Computed values

We ran r2SCAN+rVV10 on BaTaO2N (space group Cmc21) and found that its average volume per atom is 14.3 A^3/atom.
When KNaLa4Ge2Te3 (space group P3m1) is calculated with r2SCAN, the average volume per atom is 34.2 A^3/atom.
We ran r2SCAN+rVV10 on CsHf6Te2 (space group Cmce) and found that its average volume per atom is 25.5 A^3/atom.
We ran r2SCAN on Na4Al3Ge3O12(NO2) (space group Cc) (spin polarisation off) and found that its average volume per atom is 15.0 A^3/atom.